r2SCAN+rVV10 gives the triclinic TaTe$_2$Cl$_6$ (1 1 1) surface [P$\bar{1}$] a surface energy of 0.15 J/m².
r2SCAN+rVV10 gives the (010) surface of MgHg2Se2S [Cmc21] a surface energy of 0.40 J/m².
DFT-r2SCAN predicts that the (01-12) surface of TlMo(PO4)3 [R-3] (remark: perhaps lowered by a distortion) has a surface energy of 0.71 J/m².
r2SCAN+rVV10 predicts that the (01-1) surface of CsCa2Cl5 [P-1] has a surface energy of 0.24 J/m².
DFT-r2SCAN gives the trigonal ReAu$_{11}$Bi$_6$Sb$_{12}$Te$_6$ (10$\bar{1}$1) surface [P3] a surface energy of 0.39 J/m².
r2SCAN+rVV10 gives the (100) surface of AsS3 [I213] a surface energy of 0.44 J/m².
DFT-r2SCAN gives the tetragonal ZnBe$_2$O$_3$ (1 0 0) surface [I$\bar{4}$m2] a surface energy of 1.29 J/m².
DFT-r2SCAN gives the cubic Li$_3$Fe$_4$Ir$_8$Si (2 1 0) surface [Pm$\bar{3}$m] a surface energy of 2.51 J/m².